## Ca3Ti2O7(110) on trigonal SiO2(10-10)
r2SCAN+rVV10 results
smallest cross-interface atomic separation: 1.62 angstrom

## RhSi(110) on SrTiO3(110)
r2SCAN+rVV10 results
smallest cross-interface atomic separation: 1.66 angstrom
interface dipole Δ: 1.24 eV

## Pm-3m TiIr3(111) on P42/mnm ZnF2(101), fit 2
r2SCAN+rVV10 results
smallest cross-interface atomic separation: 1.96 angstrom
interface dipole Δ: -0.797 eV

## tetragonal YSi2(001) on ZnSe(100)
r2SCAN+rVV10 results
smallest cross-interface atomic separation: 2.36 angstrom
interface dipole Δ: -1.41 eV

## Pt(110) on NdGaO3(001)
r2SCAN+rVV10 results
smallest cross-interface atomic separation: 2.00 angstrom
interface dipole Δ: 0.144 eV

## CoSn2(110) on MoO3(100)
r2SCAN+rVV10 results
smallest cross-interface atomic separation: 1.89 angstrom
interface dipole Δ: -2.15 eV

## TbMg(100) on KZnF3(100)
r2SCAN+rVV10 results
smallest cross-interface atomic separation: 2.17 angstrom
interface dipole Δ: -0.271 eV

## TiB2(0001) on AlGaN2(010) [wurtzite (10-10)]
r2SCAN+rVV10 results
smallest cross-interface atomic separation: 1.98 angstrom
interface dipole Δ: 0.645 eV

## NdGa2(0001) on AlSb(111)A, fit 4
r2SCAN+rVV10 results
smallest cross-interface atomic separation: 3.03 angstrom
interface dipole Δ: -0.208 eV

## tetragonal ZrO2(100) on V2MoO8(010)
r2SCAN+rVV10 results
smallest cross-interface atomic separation: 2.00 angstrom
interface dipole Δ: -1.27 eV

## Fm-3m Au(100) on Pnma TlF3(010)
r2SCAN+rVV10 results
smallest cross-interface atomic separation: 2.34 angstrom
interface dipole Δ: -2.14 eV

## TiSi(110) on cubic C(110), fit 3
r2SCAN+rVV10 results
smallest cross-interface atomic separation: 1.96 angstrom

## In(110) on In2O3(100)
r2SCAN+rVV10 results
smallest cross-interface atomic separation: 2.11 angstrom

## ScAs(100) on MnO(100)
r2SCAN+rVV10 results
smallest cross-interface atomic separation: 2.04 angstrom
interface dipole Δ: 0.781 eV

## TiSi2(010) [Cmcm] on Na2Te(111)
r2SCAN+rVV10 results
smallest cross-interface atomic separation: 3.00 angstrom
interface dipole Δ: 1.62 eV

## P42/mnm RuO2(100) on Cmcm ZrSi2(010), fit 2
r2SCAN+rVV10 results
smallest cross-interface atomic separation: 1.70 angstrom